First-principles data

GaAlNAs (No. 156), +1.2% uniaxial strain along [11-20] | RPBE | electronic DOS in a window of about ±0.2 eV centered on the Fermi energy 0.094 states/eV per atom
NiCo2Sn2 (P3m1) | GGA-PBEsol | electronic DOS in a window of about ±0.2 eV centered on the Fermi energy 0.934 states/eV per atom
Ni2H (R-3m) | DFT-LDA | electronic DOS in a window of about ±0.2 eV centered on the Fermi energy 1.180 states/eV per atom | average band velocity magnitude at E_F 2.126 10⁵ m/s | spin polarisation in the vicinity of the Fermi level -43.13 % | largest local spin magnetic moment μ_spin 0.185 μ_B
Na3Cd2 (No. 123), at 2 GPa | SCAN | electronic DOS in a window of about ±0.2 eV centered on the Fermi energy 0.404 states/eV per atom
Pt3CoGeSi3 (No. 6), -1.5% biaxial strain in the (001) plane, other dimensions held | GGA-PBEsol | electronic DOS in a window of about ±0.2 eV centered on the Fermi energy 0.270 states/eV per atom | E_strain 9.686 meV atom⁻¹ | mean in-plane stress σ_∥ (positive = tensile) -7.376 GPa
Zr2Ge2SeO (P4mm), on the lattice of Zr2Ge2SO | GGA-PBEsol (remark: doubtful) | electronic DOS in a window of about ±0.2 eV centered on the Fermi energy 0.099 states/eV per atom
Li2MgHg (Fm-3m) | DFT-LDA | electronic DOS in a window of about ±0.2 eV centered on the Fermi energy 0.320 states/eV per atom | average band velocity magnitude at E_F 10.10 10⁵ m/s
hcp copper (No. 194) | GGA-PBE | electronic DOS in a window of about ±0.2 eV centered on the Fermi energy 0.324 states/eV per atom | average band velocity magnitude at E_F 9.967 10⁵ m/s
Eu3CdO4 (No. 221) | r2SCAN meta-GGA | electronic DOS in a window of about ±0.2 eV centered on the Fermi energy 0.809 states/eV per atom | spin polarisation in the vicinity of the Fermi level 92.28 % | largest local spin magnetic moment μ_spin 6.613 μ_B
HfW2N3 (No. 164), at 8 GPa | SCAN | electronic DOS in a window of about ±0.2 eV centered on the Fermi energy 0.380 states/eV per atom
TiSSe, two-dimensional crystal, +2.4% uniaxial strain in its plane, at right angles to a shortest lattice vector | SCAN (remark: doubtful) | electronic DOS in a window of about ±0.2 eV centered on the Fermi energy 0.127 states/eV per atom
RuIrCuNi (No. 99) | GGA-PBEsol | electronic DOS in a window of about ±0.2 eV centered on the Fermi energy 0.870 states/eV per atom | average band velocity magnitude at E_F 3.368 10⁵ m/s | unscreened plasma energy averaged over polarisation directions 5.154 eV | basal-plane Drude plasma energy ħω_p 5.596 eV | c-axis unscreened plasma energy 4.130 eV | (ρλ)_avg over directions 8.434 10⁻¹⁶ Ω m²
Pb2SiC (Pmm2) | GGA-PBE | electronic DOS in a window of about ±0.2 eV centered on the Fermi energy 0.327 states/eV per atom | average band velocity magnitude at E_F 8.047 10⁵ m/s
PdAuSn2 (No. 164), +1.5% uniaxial strain along [0001] | rSCAN | electronic DOS in a window of about ±0.2 eV centered on the Fermi energy 0.344 states/eV per atom | average band velocity magnitude at E_F 9.701 10⁵ m/s
CdIn2SnO6 (No. 187) | r2SCAN meta-GGA | electronic DOS in a window of about ±0.2 eV centered on the Fermi energy 0.085 states/eV per atom
NiRu (P4/mmm) | GGA-PBE | electronic DOS in a window of about ±0.2 eV centered on the Fermi energy 1.434 states/eV per atom | Voigt–Reuss–Hill shear modulus 118.3 GPa | E_VRH 307.7 GPa | C11 407.0 GPa | C12 183.7 GPa | C13 204.3 GPa
Co2Pd (No. 71), +3% biaxial strain in the (001) plane | GGA-PBEsol | electronic DOS in a window of about ±0.2 eV centered on the Fermi energy 1.177 states/eV per atom | average band velocity magnitude at E_F 2.818 10⁵ m/s | spin polarisation in the vicinity of the Fermi level -76.50 % | largest local spin magnetic moment μ_spin 1.788 μ_B | mean in-plane stress σ_∥ (positive = tensile) 9.606 GPa
Pb3Si2C3 (P3m1), on the lattice of Ge3Si2C3 | rev-vdW-DF2 | electronic DOS in a window of about ±0.2 eV centered on the Fermi energy 0.158 states/eV per atom
CeCu2SiGe (I4mm), +1.6% biaxial strain in the (100) plane | GGA-PBEsol (remark: doubtful) | electronic DOS in a window of about ±0.2 eV centered on the Fermi energy 1.137 states/eV per atom | spin polarisation in the vicinity of the Fermi level 57.46 % | E_strain 6.431 meV atom⁻¹
Fe4Co3Pd (No. 123) | AM05 | electronic DOS in a window of about ±0.2 eV centered on the Fermi energy 0.692 states/eV per atom | spin polarisation in the vicinity of the Fermi level -58.13 % | largest local spin magnetic moment μ_spin 2.803 μ_B
TaNbB2 (R-3m), on the lattice of TaNbC2 | GGA-PBE | electronic DOS in a window of about ±0.2 eV centered on the Fermi energy 0.186 states/eV per atom | average band velocity magnitude at E_F 6.428 10⁵ m/s | unscreened plasma energy averaged over polarisation directions 4.581 eV | basal-plane Drude plasma energy ħω_p 4.591 eV | c-axis unscreened plasma energy 4.561 eV | (ρλ)_avg over directions 17.63 10⁻¹⁶ Ω m²
AuMnC2O6 (R-3) | PW91 | electronic DOS in a window of about ±0.2 eV centered on the Fermi energy 0.361 states/eV per atom | spin polarisation in the vicinity of the Fermi level 99.96 % | largest local spin magnetic moment μ_spin 3.968 μ_B
Ru2Rh (Cmcm) | r2SCAN meta-GGA | electronic DOS in a window of about ±0.2 eV centered on the Fermi energy 0.849 states/eV per atom
AgPt2AsO4 (No. 71) | GGA-PBEsol | electronic DOS in a window of about ±0.2 eV centered on the Fermi energy 0.747 states/eV per atom